Within HSE06, a (001)-oriented film of Ca2CdO3 (t_film ≈ 10 Å, surface ∥ parent {110}_cubic, outermost Ca → Mg) is found to have a theoretical band gap of 2.33 eV. A (100)-oriented film of Sb3Sc2Y (around 8 Å thick, {110} surface in the parent cubic setting) was studied in PBEsol, where its work function φ equals 4.09 eV. Within r2SCAN, the CoRhTaZn (100) surface (I-4m2) (t_film = 4.0 Å) is found to have a mean nearest-neighbour distance of 2.476 Å, a geometric slab thickness excluding atomic radii of 2.418 Å and a minimum distance between any two atoms of 2.419 Å. Within HSE06, a (0001)-oriented film of Cu2Sn3 (approx. thickness 13 Å, Sb instead of the outermost Sn) is found to have a D(E) averaged from about 0.2 eV below to about 0.2 eV above EF of 0.327 states/eV per atom. ordered ReS1.5Se0.5 (P-1) was studied in r2SCAN+D3(BJ), where its electron effective mass equals 0.61 m_e. Within MS1, the Fe5NbV4 (110) surface (P4/mmm) (t_film = 4.0 Å) (remark: doubtful) is found to have a D(E) averaged from about 0.2 eV below to about 0.2 eV above EF of 0.877 states/eV per atom, a spin polarisation of the electronic states near the Fermi level of -22.53 % and a maximum spin magnetic moment on a single atom of 2.001 μB. cubic CoO (Fm-3m) was studied in PET-OMat-S (machine-learned potential), where its Hill-averaged shear modulus GH equals 68.90 GPa, its Hill Young's modulus EH equals 181.1 GPa, its single-crystal elastic constant C11 equals 257.7 GPa, its single-crystal elastic constant C12 equals 114.5 GPa, its single-crystal elastic constant C44 equals 67.15 GPa and its ν_VRH equals 0.314. When it is measured, the shear modulus is 71.3 GPa (298 K), the Young's modulus is 186 GPa (cubic, polycrystal, 293 K, isotropic average from single-crystal data), the C11 is 261.23 GPa (single crystal, 298 K), the C12 is 144 GPa, the C44 is 83 GPa (single crystal, 298 K) and the Poisson's ratio is 0.326 (rock salt, single crystal, 303 K, Hill average from single-crystal constants, ultrasonic pulse). The (11-20) surface of WC-type HfS (P-6m2) (11.7 Å film) was studied in WC, where its D(E) averaged from about 0.2 eV below to about 0.2 eV above EF equals 0.667 states/eV per atom.